Computed values

formula	symmetry	system	method	remark	result
Ga4Al2P3Sb3	P3m1, #156	substitutional lead impurity at the gallium site (PbGa) (site 2 of 4), on 1 of 12 sublattice sites	MACE-MPA-0 (machine-learned potential)	-	substitution energy E_sub 1.34 eV
KSnH	P-1, #2	substitutional arsenic impurity at the tin site (AsSn), on 1 of 12 sublattice sites	GGA-PBEsol	-	substitution energy E_sub 0.27 eV
HfZrCS	P-6m2, #187	substitutional germanium impurity at the carbon site (GeC), on 1 of 8 sublattice sites	r²SCAN+SOC	-	substitution energy E_sub 2.73 eV
Mg2VO4	Fd-3m, #227	substitutional iron impurity at the vanadium site (Fe(V)), on 1 of 4 sublattice sites	DFT-LDA	-	electronic density of states near the Fermi level (within about 0.4 eV) 0.343 states/eV per atom; spin polarization ratio near the Fermi energy 52.33 %; net spin magnetisation per cell 6.797 μ_B; largest on-site spin moment 3.911 μ_B
Hf3Ta4NbC8	P2/m, #10	substitutional zirconium impurity at the tantalum site (ZrTa) (site 1 of 3), on 1 of 8 sublattice sites	PET-OMAD-S (machine-learned potential)	-	substitution energy E_sub -0.49 eV
Zr4WZn3	P4/mmm	(110) surface, 11.8 Å film	r2SCAN meta-GGA	-	computed electronic band gap 0.00 eV
MnFeGe	Pmmn, #59	(010) face, 3.8 Å thick	DFT-LDA	doubtful: it includes the strain energy of another functional's geometry	specific surface energy 2.31 J m-2
Lu2ScAlO6	R3, #146	substitutional hafnium impurity at the scandium site (HfSc), on 1 of 4 sublattice sites	HSE06 hybrid DFT	-	substitution energy E_sub 1.90 eV
ordered GaP0.6Sb0.4	Imm2, #44	-	MS-B86bl	doubtful: it includes the strain energy of another functional's geometry	formation energy per atom -0.25 eV per atom
AlVO4	F-43m	P substituting for O, 1 in 16	r2SCAN meta-GGA	-	net spin magnetisation per cell 1 μ_B; largest on-site spin moment 0.460 μ_B
Y4NbN5	I4, #79	-	GGA-PBEsol	-	cell volume per atom 13.3 Å³/atom
Sr2CaZn3Sn4	C222, #21	substitutional lanthanum impurity at the strontium site (LaSr), on 1 of 6 sublattice sites	r2SCAN meta-GGA	-	unit-cell parameter a 6.662 angstrom; lattice parameter b 6.680 angstrom; lattice parameter c 11.93 angstrom; average bond length at the dopant site (16 nearest neighbors) 3.684 angstrom; change in average atomic volume -0.619 %
YMn2Al5	I4/mmm	neutral Al vacancy (13-fold site), 32-atom cell, from the pure elements	HSE06 hybrid DFT	doubtful: it includes the strain energy of another functional's geometry	E_f 2.01 eV
PbGe2Br6	R-3m, #166	neutral germanium vacancy (VGe), 36-atom host supercell, chemical potentials taken from the elemental phases	r²SCAN+rVV10	doubtful: the cells may differ in a second way, such as a distortion that only some of them made, so their differences needn't come from the stated change	E_f 2.07 eV
Hg3Zn2Te5	R3m	(11-20) surface, 6.7 Å film	HISS	doubtful: it includes the strain energy of another functional's geometry	specific surface energy 0.22 J m-2
SrAgCu2Sb2	P-3m1	(10-10) surface, 15.2 Å film	WC	doubtful: it includes the strain energy of another functional's geometry	specific surface energy 1.00 J m-2
aluminum phosphide	P42/mnm, #136	(001) face, 15.6 Å thick	HISS	-	E_vac − E_CBM 3.51 eV
ordered Cd0.75Zn0.25S0.125Se0.875	P3m1, #156	neutral zinc on the cadmium site (ZnCd) (site 3 of 6), 48-atom host supercell, chemical potentials taken from the elemental phases	GGA-PBEsol	-	E_f -0.21 eV
Ti6PdSb	Pm-3, #200	substitutional nickel impurity at the palladium site (NiPd), on 1 of 4 sublattice sites	GGA-PBEsol	-	electronic density of states near the Fermi level (within about 0.4 eV) 1.137 states/eV per atom
Nb4W3Mo4	-	(110)-oriented slab, thickness ≈ 9 Å, indices referred to the ordered cell, Ta substituted for the outermost W	HSE06 hybrid DFT	-	electronic density of states near the Fermi level (within about 0.2 eV) 0.609 states/eV per atom
Zr2MoB6	P6/mmm, #191	(10-10) face, 18.6 Å thick	r2SCAN meta-GGA	-	specific surface energy 2.68 J m-2
Sr2Ag2In	P4/mbm	-	GGA-PBEsol	-	computed electronic band gap 0.00 eV
RuNi8	I4/mmm, #139	-	GGA-PBEsol	-	shear sound speed (polycrystalline) 3.342 km s⁻¹; ΘD (elastic) 503.1 K
D022 TaPd3	I4/mmm, #139	substitutional aluminum impurity at the tantalum site (AlTa), on 1 of 9 sublattice sites	MACE-MPA-0 (machine-learned potential)	-	substitution energy E_sub -0.59 eV